- Bi2HfF11 (Ibam, #72): r2SCAN meta-GGA net magnetization 0.00 μB/atom
- Na3CoO2 (P42/mnm): r2SCAN meta-GGA minimum Co–O interatomic distance 1.75 Å, minimum Na–O interatomic distance 2.29 Å
- Sr2TeS (P4/mmm, #123): r2SCAN+rVV10 shifted to the HSE06 gap RI (long-wavelength limit) 2.22, optical permittivity ε_opt 4.91, n(589 nm) 2.35, birefringence Δn at long wavelengths 0.014, Δn(589 nm) 0.025, absorption threshold for vertical transitions at α = 1 μm⁻¹ 3.01 eV
- Y6BiAs2P3 (C2/m, #12): r2SCAN meta-GGA unscreened Drude plasma energy 1.85 eV, minimum unscreened plasma energy over polarizations 1.79 eV, energy of the lowest plasmon mode 16.07 eV, solar absorptance of an opaque sample 63 %, T_vis of a 10 nm film 41 %, hyperbolic window width 0.00 eV